HgMg2S3 (P63mc) by HSE06@PBE → calculated bandgap 2.03 eV